r²SCAN+rVV10 gives h-BN monolayer, free-standing, with a 21.8° tilt grain boundary of 5- and 7-membered rings with like-atom N-N bonds, and one Ir atom (remark: this method missed its lab check) an adsorption energy at the most stable site, relative to the isolated atom (positive = bound) of 2.30 eV, an energy at the most stable site relative to bulk Ir of 5.28 eV and an energy relative to an adatom on the pristine sheet at its deepest site of -1.24 eV. r²SCAN gives the complex of two titanium atoms replacing two ruthenium atoms in Ru (space group P6<sub>3</sub>/mmc, No. 194) (96-atom host supercell) (remark: this method missed its lab check on indium's pairs in Cu and Ag) a binding energy of the lowest-energy configuration found (positive = attractive) of -0.012 eV.